Calculated properties

At the optB88-vdW//r²SCAN+rVV10 level, the reaction Hf(MeCp)2Me2 → C14H19Hf* + H* (by C-H scission; Hf(MeCp)2Me2 = dimethylbis(methylcyclopentadienyl)hafnium) at a full inhibitor layer of acetic acid (bound by AcOH → C2H3O2* + ½ H2; 7.4 per nm²) on clean W(110) surface (1.48 nm² cell) (remark: not checked against measurements; from a constrained structure, not a true saddle; its electronic state is in doubt; the inhibitors move aside, over an unknown barrier) shows a reaction barrier from the adsorbed state of 5.10 eV.
At the HSE06-D3(BJ)//r²SCAN+rVV10 level, the reaction O-H* + Ru(acac)3 → O-Ru(acac)2* + Hacac (Ru(acac)3 = tris(acetylacetonato)ruthenium) on hydroxylated monoclinic ZrO2(-111), with 4.5 bridging OH per nm² (1.33 nm² cell) (remark: r2SCAN+rVV10 missed its lab check on barriers; a lower, reacted state exists; crowded by its periodic images) shows a reaction barrier from the adsorbed state of 0.91 eV.